Computed values

According to PET-MAD-S 1.6 (machine-learned potential), Rh6CuAl5 (Cmmm) has a lowest optical phonon at the zone centre (negative if imaginary) of 108.2 cm⁻¹.
According to PBEsol, Cs2CdGeTe4 (I-42m) has a lowest optical phonon at the zone centre (negative if imaginary) of 33.31 cm⁻¹.